With r2SCAN, we obtain for CaZn<sub>3</sub>Ga<sub>2</sub> in Immm, #71 a real dielectric function ε<sub>1</sub>(633 nm) of -4.8 and an absorptive part ε<sub>2</sub> of the complex permittivity for 633 nm light of 33.
With r2SCAN, we obtain for Zr3Tc2Au in P4/mmm a real dielectric function ε<sub>1</sub>(633 nm) of 6.5 and an absorptive part ε<sub>2</sub> of the complex permittivity for 633 nm light of 23.
With r²SCAN+rVV10, we obtain for AuInTe in P3m1, #156 a real dielectric function ε<sub>1</sub>(633 nm) of -3.7 and an absorptive part ε<sub>2</sub> of the complex permittivity for 633 nm light of 22.
With r2SCAN, we obtain for LaCoCuGe2 in I-4m2 a real dielectric function ε<sub>1</sub>(633 nm) of 1.2 and an absorptive part ε<sub>2</sub> of the complex permittivity for 633 nm light of 16.
Calculations on Y<sub>2</sub>Rh<sub>3</sub>Zn in P6<sub>3</sub>/mmc, #194 with r2SCAN yield a real dielectric function ε<sub>1</sub>(633 nm) of -2.0 and an absorptive part ε<sub>2</sub> of the complex permittivity for 633 nm light of 23.
With r2SCAN, we obtain for CeCoGe<sub>3</sub> in I4mm, #107 a real dielectric function ε<sub>1</sub>(633 nm) of 7.4 and an absorptive part ε<sub>2</sub> of the complex permittivity for 633 nm light of 26.
Calculations on Sr2SnGe in Amm2 with r2SCAN yield a real dielectric function ε<sub>1</sub>(633 nm) of 17 and an absorptive part ε<sub>2</sub> of the complex permittivity for 633 nm light of 11.
Calculations on Ru<sub>3</sub>PtAl<sub>4</sub> in R-3m, #166 with r2SCAN yield a real dielectric function ε<sub>1</sub>(633 nm) of 4.8 and an absorptive part ε<sub>2</sub> of the complex permittivity for 633 nm light of 8.7.